1. SiTe2 (P21/c): HSE06 + spin-orbit coupling undoped conductivity over relaxation time (600 K) 4.8e-05 ×10¹⁸ per Ω m s, undoped conductivity over relaxation time (900 K) 0.0040 ×10¹⁸ per Ω m s
2. Mg3CdO4 (Pmn21, #31): r²SCAN strongest infrared line 510 cm-1, strongest infrared line's intensity 476 km/mol, total infrared intensity 4060 km/mol, highest polar longitudinal frequency 679 cm-1
3. GeO2N (Pm, #6): r²SCAN refractive indices for light polarised (at θ = 8° from z and φ = 180° from x) 1.519, refractive indices for light polarised (at θ = 82° from z and φ = 0° from x) 1.632, refractive indices for light polarised (along b) 1.666
4. Cs2PdH4 (P42/mnm, #136): r2SCAN+rVV10 mean phonon frequency (Cs) 53 cm-1, mean phonon frequency (Pd) 106 cm-1, mean phonon frequency (H) 997 cm-1
5. monazite LaPO4: r²SCAN highest phonon frequency 1162 cm-1, highest longitudinal phonon frequency at gamma 1162 cm-1, mean phonon frequency 458 cm-1, Debye temperature of the mean phonon frequency 879 K, widest phonon gap 307 cm-1, zero point energy 85.3 meV/atom
6. CaSeO3 (P21/c): r²SCAN mean on site force constant (Ca) 112 N/m, mean on site force constant (Se) 587 N/m, mean on site force constant (O) 220 N/m
7. HfP2O6F2 (P-3m1): r2SCAN+rVV10 energy above hull 0.0 meV/atom, cohesive energy 5.98 eV/atom, density 4.26 g/cm³, formation energy with spin-orbit coupling -3.006 eV/atom
8. NaAl(PO4)F (C2/c): r²SCAN electronic permittivity 2.47, ionic permittivity 4.59, refractive index 1.57, birefringence 0.023, reflectance below the gap 0.049, electronic polarisability 6.42 Å³ per formula unit
9. CaPdF4 (I4/mcm, #140), hole transport: r2SCAN + spin-orbit coupling (remark: The undoped crystal's own electrons and holes change the coefficient by 10 μV/K or more up to 10¹⁹ per cm³ at 900 K, and the second set's often at heavier doping and lower temperature too. Those values, of which some even have their sign reversed, hang on the gap, and on giving electrons and holes the same relaxation time. r2SCAN usually makes a gap too narrow. HSE06 gives these bands a gap of 3.42 eV; The holes are so heavy that they may hop rather than move in bands, which the calculation assumes) highest power factor over relaxation time (300 K) 7.3 ×10¹⁰ W/(m K² s), highest power factor over relaxation time (600 K) 4.9 ×10¹⁰ W/(m K² s), highest power factor over relaxation time (900 K) 3.4 ×10¹⁰ W/(m K² s)
10. Zn2TaN3 (Cmc21, #36): r²SCAN static permittivity 12
11. Y(NH3)(BH4)3 (Cmc21, #36), n-type carriers: r2SCAN + spin-orbit coupling Seebeck coefficient at 600 K (doping 1e+18 per cm³) -638 μV/K, Seebeck coefficient at 600 K (doping 1e+19 per cm³) -440 μV/K, Seebeck coefficient at 600 K (doping 1e+20 per cm³) -244 μV/K, Seebeck coefficient at 600 K (doping 1e+21 per cm³) -65 μV/K
12. Li2PtF6 (P42/mnm): r²SCAN rms displacement along one axis at 298 K (Li) 0.124 Å, rms displacement along one axis at 298 K (Pt) 0.077 Å, rms displacement along one axis at 298 K (F) 0.112 Å
13. Cu4HfSe4 (I-42m, #121): r²SCAN rms displacement at 298 K (Cu, c) 0.122 Å, rms displacement at 298 K (Cu, perpendicular to c) 0.125 Å, rms displacement at 298 K (Hf, c) 0.077 Å, rms displacement at 298 K (Hf, perpendicular to c) 0.075 Å, rms displacement at 298 K (Se, c) 0.100 Å, rms displacement at 298 K (Se, perpendicular to c) 0.098 Å
14. Heusler Ru2TiGa (Fm-3m): r²SCAN superconducting gap 0.22 meV, gap spread 58 %, London penetration depth 52 nm, coherence length 250 nm, Sommerfeld coefficient with phonon enhancement 11 mJ/(K² mol of formula units), states of both spins at Fermi level 0.78 per eV per atom
15. Zr3Pd4Bi2Sb2 (I-42m, #121): r²SCAN rms displacement at 298 K (Zr, c) 0.073 Å, rms displacement at 298 K (Zr, perpendicular to c) 0.074 Å, rms displacement at 298 K (Pd, c) 0.082 Å, rms displacement at 298 K (Pd, perpendicular to c) 0.081 Å, rms displacement at 298 K (Bi, c) 0.086 Å, rms displacement at 298 K (Bi, perpendicular to c) 0.074 Å
16. BaPt(PO4)2 (C2/m, #12): r²SCAN static permittivity 9
17. BaMg2Se3 (Immm, #71), n-type carriers: r2SCAN + spin-orbit coupling Seebeck coefficient at 300 K (doping 1e+18 per cm³) -387 μV/K, Seebeck coefficient at 300 K (doping 1e+19 per cm³) -198 μV/K, Seebeck coefficient at 300 K (doping 1e+20 per cm³) -62 μV/K
18. Ca3HfZr2N6 (C2/m, #12): r2SCAN + spin-orbit coupling (remark: The undoped crystal's own electrons and holes change the coefficient by 10 μV/K or more up to 10¹⁸ per cm³ at 900 K, and the second set's often at heavier doping and lower temperature too. Those values hang on the gap, and on giving electrons and holes the same relaxation time. r2SCAN usually makes a gap too narrow. HSE06 gives these bands a gap of 1.38 eV) undoped Seebeck coefficient with scattering by density of states (600 K) -209 μV/K, undoped Seebeck coefficient with scattering by density of states (900 K) -221 μV/K
19. ilmenite-type CuVO3 (R-3, #148), at 300 kelvin: r²SCAN lattice thermal conductivity (a) 4.8 W/(m K), lattice thermal conductivity (b) 4.8 W/(m K), lattice thermal conductivity (c) 2.8 W/(m K)
20. Mg2SeS (P3m1, #156): r²SCAN mean linear thermal expansion at 300 K 5.7 ppm/K, mean linear thermal expansion from 300 to 1000 K 6.6 ppm/K, fully quasi harmonic thermal expansion at 300 K 5.8 ppm/K, mean Gruneisen parameter at 300 K 0.60, thermal pressure at 300 K 0.90 MPa/K, zero point swelling 0.56 % of volume
21. BaAu2O4 (I41/a, #88), n-type carriers: r2SCAN + spin-orbit coupling (remark: The electrons are so heavy that they may hop rather than move in bands, which the calculation assumes) Seebeck coefficient at 900 K (doping 1e+18 per cm³) -823 μV/K, Seebeck coefficient at 900 K (doping 1e+19 per cm³) -626 μV/K, Seebeck coefficient at 900 K (doping 1e+20 per cm³) -428 μV/K, Seebeck coefficient at 900 K (doping 1e+21 per cm³) -229 μV/K
22. Sr3Ga2O6 (I4/mmm, #139): r2SCAN + spin-orbit coupling undoped conductivity over relaxation time (a, 900 K) 0.00014 ×10¹⁸ per Ω m s, undoped conductivity over relaxation time (c, 900 K) 2.4e-05 ×10¹⁸ per Ω m s
23. Mg2MoO4 (P4122): r2SCAN+U vibrational free energy (50 K) 72 meV/atom, vibrational free energy (100 K) 72 meV/atom, vibrational free energy (200 K) 66 meV/atom, vibrational free energy (298 K) 53 meV/atom, vibrational free energy (600 K) -21 meV/atom, vibrational free energy (1000 K) -173 meV/atom
24. SrCoOSe (P63mc, #186): r²SCAN highest phonon frequency 640 cm-1, mean phonon frequency 210 cm-1, Debye temperature of the mean phonon frequency 403 K, widest phonon gap 162 cm-1, zero point energy 39.1 meV/atom, isochoric specific heat at 298 K 0.371 J/(g K)